Q: What does DFT (r2SCAN) give for IrNiGeSi (space group Pmc21, no. 26)?
A: The ΔE_f is -0.4 eV atom⁻¹.